Computed values

Within r2SCAN+U, orthorhombic VP2O7 in No. 43 (remark: the crystal is unstable) is found to have an energy released on reaction with ice of 0.31 eV per molecule.
gamma-Ca2SiO4 in Pnma was studied in r2SCAN, where its energy released on reaction with ice equals 0.13 eV per molecule and its first-step gravimetric water uptake from ice, relative to the starting solid equals 3.7 %.
α-Al2O3 in R-3c was studied in r2SCAN, where its energy released on reaction with ice equals 0.31 eV per molecule and its first-step gravimetric water uptake from ice, relative to the starting solid equals 17.7 %.
BaSi(PO4)2 in C2/m was studied in r2SCAN, where its energy released on reaction with ice equals 0.09 eV per molecule and its first-step gravimetric water uptake from ice, relative to the starting solid equals 10.1 %.
Within r2SCAN, cubic SrLaAlSiO6 in No. 216 (remark: the crystal is unstable) is found to have an energy released on reaction with ice of 2.21 eV per molecule.
orthorhombic V2SiO5 in No. 70 was studied in r2SCAN (remark: the crystal is unstable), where its energy released on reaction with ice equals 0.20 eV per molecule.
cubic La3Ga3Cr2O12 in No. 230 was studied in r2SCAN+U (remark: the crystal is unstable), where its energy released on reaction with ice equals 0.34 eV per molecule.
BeAl2SiO6 in Pnma was studied in r2SCAN (remark: the crystal is unstable), where its energy released on reaction with ice equals 1.87 eV per molecule.